Computed values

## tetragonal O4TiV [P-421m, no. 113]
r²SCAN results
density of states within about 0.4 eV of the Fermi energy: 0.352 states/eV per atom
degree of spin polarisation around E_F: 99.58 %
maximum local spin moment: 1.022 μB

## monoclinic GeNbSiTi [Cm, no. 8], neutral V_Ti, 32-site supercell
PBE results
density of states within about 0.4 eV of the Fermi energy: 0.521 states/eV per atom

## orthorhombic AlB4Zr [Pmmm, no. 47]
PBE results
density of states within about 0.4 eV of the Fermi energy: 0.169 states/eV per atom

## D0c AlPt3, Sn_Al, 1 in every 8 substituted
PBE results
remark: doubtful: the average over energy may be far from the value at the Fermi level itself, and can even change the other way
density of states within about 0.4 eV of the Fermi energy: 0.523 states/eV per atom

## OSn, In_Sn in a sheet, x_In = 12.5%
revPBE+D3(BJ) results
remark: doubtful: the average over energy may be far from the value at the Fermi level itself, and can even change the other way
density of states within about 0.4 eV of the Fermi energy: 0.180 states/eV per atom

## cubic Se7Te [Pm-3m, no. 221]
PBE results
density of states within about 0.4 eV of the Fermi energy: 0.524 states/eV per atom

## Rh2Ni3Al10 [P4/mmm], neutral Ni-on-Rh antisite, 30-atom cell
PW91 results
density of states within about 0.4 eV of the Fermi energy: 0.440 states/eV per atom

## tetragonal MoO12Re3 [P4/mmm, no. 123], neutral V_O (site 1 of 4), 32-site supercell
PBEsol results
density of states within about 0.4 eV of the Fermi energy: 0.280 states/eV per atom

## orthorhombic AsPTa2 [Imm2, no. 44], Sn_Ta (next to 2 As and 4 P), 1 in every 18 substituted
PBE results
density of states within about 0.4 eV of the Fermi energy: 0.263 states/eV per atom

## tetragonal AlCuPt2 [P4/mmm, no. 123], Pb_Pt, 1 in every 16 substituted
LDA results
density of states within about 0.4 eV of the Fermi energy: 0.263 states/eV per atom

## C2Si3 [Cm], B substituting for Si (site 2 of 6), 4.17% B
PBEsol+D3(BJ) results
density of states within about 0.4 eV of the Fermi energy: 0.077 states/eV per atom

## hexagonal AuGaO2 [P63/mmc, no. 194], neutral Ga_Au, 32-site supercell
PW91 results
density of states within about 0.4 eV of the Fermi energy: 0.041 states/eV per atom

## rhombohedral CHfN3Zr3 [R3m, no. 160]
PBEsol results
density of states within about 0.4 eV of the Fermi energy: 0.266 states/eV per atom

## hexagonal MoN [P63/mmc, no. 194], Mn_Mo (site 1 of 2), 1 in every 16 substituted
PBE results
density of states within about 0.4 eV of the Fermi energy: 0.450 states/eV per atom
degree of spin polarisation around E_F: 10.64 %
total spin moment m_s of the cell: 2.99 μB
maximum local spin moment: 3.027 μB

## fluorite-type NiSi2, Co_Ni, x_Co = 6.25%
PBEsol results
remark: doubtful
density of states within about 0.4 eV of the Fermi energy: 0.309 states/eV per atom

## Heusler AlNbRu2, Pb_Al, 1 in every 8 substituted
PBEsol results
density of states within about 0.4 eV of the Fermi energy: 0.313 states/eV per atom

## monoclinic Hf2N5Zr3 [C2/m, no. 12]
PBE results
density of states within about 0.4 eV of the Fermi energy: 0.328 states/eV per atom

## rhombohedral GaInPSb [R3m, no. 160], neutral V_In, 28-site supercell
r2SCAN+SOC results
density of states within about 0.4 eV of the Fermi energy: 0.198 states/eV per atom

## monoclinic C2GeSi9 [Cm, no. 8], Al_Si (site 4 of 9), 1 in every 18 substituted
PBEsol results
remark: doubtful: it relaxed to a cell whose proportions differ from the given one's by over 8%
density of states within about 0.4 eV of the Fermi energy: 0.171 states/eV per atom

## CoNiSi4 [R-3m], Ge substituting for Si (10-fold site), 1 in 16
PBEsol results
density of states within about 0.4 eV of the Fermi energy: 0.201 states/eV per atom

## rhombohedral Fe2O6ScTi [R3, no. 146]
PBE results
remark: not the ground state; doubtful
density of states within about 0.4 eV of the Fermi energy: 0.397 states/eV per atom
degree of spin polarisation around E_F: -92.55 %

## damiaoite (In2Pt), Sn_In, 1 in every 16 substituted
PBEsol results
density of states within about 0.4 eV of the Fermi energy: 0.415 states/eV per atom

## La4InSnGe4 [P4/m], neutral Sn-on-Ge antisite, 30-atom cell
PBE+D3(BJ) results
density of states within about 0.4 eV of the Fermi energy: 0.479 states/eV per atom

## dyscrasite (Ag3Sb) [Pmm2, no. 25]
r²SCAN results
density of states within about 0.4 eV of the Fermi energy: 0.293 states/eV per atom